compound  space group  method  remark  energy of mixing ΔE_mix (reference states: NaAg2BiBr6 and NaAg2BiCl6, both in space group R3) [meV atom⁻¹]
BiAg2NaBr4Cl2  P1  TM  doubtful: it includes the strain energy of another functional's geometry  1.810